Simulation summary

a single Sn adatom on one-layer MoSe2 was studied in r2SCAN+rVV10, where its distance to the nearest Se atom (at the easiest hop's saddle) equals 2.80 Å, its height above the clean surface's outermost atom (at the easiest hop's saddle) equals 2.30 Å, its Bader charge (at the easiest hop's saddle) equals 0.47 e and its magnitude of its Hirshfeld spin moment (at the easiest hop's saddle) equals 0.98 μB.

the reaction ScBr3(g) + 5/2 SiH3Cl(g) → ScSi(s) + 3/2 SiBr2(g) + 5/2 H2(g) + 5/2 HCl(g) was studied in rev-vdW-DF2 (remark: this method missed its lab check, putting depositions too far uphill), where its electronic reaction energy equals 4.00 eV, its reaction free energy with each gas at 1 bar (200 °C) equals 2.24 eV, its reaction free energy with each gas at 1 bar (300 °C) equals 1.91 eV and its reaction free energy with each gas at 1 bar (400 °C) equals 1.57 eV.

Within LAK with a full core hole on r2SCAN geometries, an O atom (neighbours Ga at 1.80 Å (which has 4 O), Zn at 1.95 Å (4 O), Zn at 1.98 Å (4 O); 3.4 Å from the defect) at an O vacancy (charge 0; the missing O was bonded to 2 Ga and 1 Zn; nearest metals Ga at 1.5 Å, Ga at 1.7 Å, Zn at 2.5 Å, Ga at 3.5 Å and Ga at 3.8 Å) in amorphous Ga-Zn-O with Ga:Zn = 1:1 (remark: such values missed their lab check; a learned potential made the glass) is found to have a shift of the onset of the O K-edge absorption (relative to the same atom without the defect) of -0.35 eV and a shift of the centroid of the O K-edge absorption (relative to the same atom without the defect) of 0.13 eV.

bulk AlP (F-43m) in which Si substitutes for 6.25% of the P (N_Si = 1.5×10²¹ cm⁻³) (neutral dopants in a periodic supercell, undoped r2SCAN lattice parameters, without SOC) was studied in HSE06 on r2SCAN geometries (remark: not checked against measurements; its carriers are neither clearly free nor bound), where its band velocity relative to the undoped band's (corrected for the array's band folding, valence band, at the level that one hole per dopant would reach) equals 1.01, its spectral weight kept by the unfolded band (valence band, at the level that one hole per dopant would reach) equals 53 %, its share of the band on Si (valence band, at the level that one hole per dopant would reach) equals 19 % and its share of the band on the replaced atom before doping (valence band, at the level that one hole per dopant would reach) equals 5.2 %.